When NiRhPd (Pmm2) is calculated with DFT (r2SCAN), the worst-axis ρ0λ is 10.9 ×10⁻¹⁶ Ω m² and the current spin polarization is 10 %.
We ran DFT (r2SCAN) on SrRuO₃ (SRO) (C222₁) and found that its worst-axis ρ0λ is 72.6 ×10⁻¹⁶ Ω m².